First-principles data

Q: What does r²SCAN+rVV10 give for Ti₄FeRh in #123?
A: The density of states within about 0.2 eV of the Fermi energy is 0.765 states/eV per atom.

Task: estimate the vdW-DF2 result for the (10-10) surface of Sc4PdNi2Zn in R-3m (6.5 Å film).
Answer: density of states within about 0.2 eV of the Fermi energy 0.875 states/eV per atom

Q: What does r²SCAN+D3(BJ) give for GeP in #160?
A: The density of states within about 0.2 eV of the Fermi energy is 0.021 states/eV per atom.

Q: What does r²SCAN+rVV10+SOC give for the (10-10) surface of HfZr2C3 in P-3m1 (11.4 Å film)?
A: The density of states within about 0.2 eV of the Fermi energy is 0.402 states/eV per atom.

Q: What does HISS give for the (110) surface plane of BaLa₃ in #123 (t_film = 10.5 Å)?
A: The density of states within about 0.2 eV of the Fermi energy is 1.443 states/eV per atom.

Task: estimate the HSE06 hybrid DFT result for the (10-10) surface plane of PdNi₂ in #164 (t_film = 6.7 Å).
Answer: density of states within about 0.2 eV of the Fermi energy 0.272 states/eV per atom, spin polarization P close to the Fermi level -19.30 % and highest spin magnetic moment among all atomic sites 1.366 μ_B

Q: What does HISS give for PtV₂Te₆ in #12?
A: The density of states within about 0.2 eV of the Fermi energy is 0.306 states/eV per atom, the spin polarization P close to the Fermi level is 11.71 % and the highest spin magnetic moment among all atomic sites is 2.038 μ_B.

Task: estimate the BEEF-vdW result for the (101) surface plane of W₄Ir₅Zn in #123 (t_film = 11.0 Å).
Answer: density of states within about 0.2 eV of the Fermi energy 0.742 states/eV per atom